Q: What does r2SCAN meta-GGA give for trigonal F6Li2Zr (remark: doubtful)?
A: The hole eff. mass (directional harmonic avg.) is 2.245 mₑ.

Task: estimate the DFT (PBE) result for AgRu [P-6m2] (remark: doubtful).
Answer: net magnetization 0.4 Bohr magnetons per atom

Q: What does rVV10 give for Cd3O8Sn5 [Cm]?
A: The E_form is -1.2 eV atom⁻¹.

Task: estimate the PBE+D3 result for Ba2CsI2P [P-6m2] (+1.12% shear strain between [0001] and [11-20]).
Answer: min. optical phonon freq. at Γ (imag. as negative) 32.21 1/cm

Task: estimate the HSE06@PBE result for natroxalate (CNaO2) (-1% uniaxial strain along [010]).
Answer: calculated lowest direct bandgap 5.307 eV

Task: estimate the MACE-MPA-0 (machine-learned potential) result for Ga3AlAs4 [Cm] (-1.5% biaxial strain in the (010) plane).
Answer: volume 23 Å^3/atom

Task: estimate the HSE06@PBE result for Pb2S2SeSn [Cm].
Answer: calculated band gap E_g 0.6 eV

Q: What does PW91 give for GeO6Si2 [C2] (-1.2% biaxial strain in the (001) plane)?
A: The calculated lowest direct bandgap is 5.026 eV.

Task: estimate the DFT (PBEsol) result for an ultrathin sheet of BN (+2.25% biaxial strain in its plane).
Answer: EA 1.5 eV

Task: estimate the DFT (PBE) result for AlGaO3 [Cm] (+1.2% shear strain between [001] and [010]).
Answer: hole eff. mass (directional harmonic avg.) 3.617 mₑ, E_strain 0.227 meV per atom and shear stress 0.595 GPa

Q: What does DFT (PBEsol) give for Ni4Pt3 [C2/m] (spins ferromagnetic) (remark: doubtful: it includes the strain energy of another functional's geometry)?
A: The E_form is 0.0 eV atom⁻¹.

Q: What does r2SCAN meta-GGA give for AlB2Re2 [Cmmm] (remark: doubtful: it includes the strain energy of another functional's geometry)?
A: The E_form is -0.3 eV atom⁻¹.

Task: estimate the r2SCAN+rVV10 result for ReSeTe [P-3m1].
Answer: density of electronic states g(E) within roughly 0.2 eV on either side of the Fermi level 0.731 states/eV per atom

Task: estimate the PBE+U result for NaLiMn3O7 [Fmmm].
Answer: volume 10 Å^3/atom

Q: What does DFT (PBE) give for Bi3In4P [Amm2] (+1% uniaxial strain along [010])?
A: The density of electronic states g(E) within roughly 0.2 eV on either side of the Fermi level is 0.446 states/eV per atom.

Q: What does DFT (PBEsol) give for NiCu [P-6m2] (-1% biaxial strain in the (0001) plane) (remark: doubtful)?
A: The unit-cell parameter a is 2.450 Å, the c-axis length is 20.64 Å, the mass density is 9.462 g/cm³, the mean NN distance is 2.450 Å, the shortest Cu nearest-neighbour distance is 2.450 Å and the longest Cu bond length in the first coordination shell is 2.545 Å.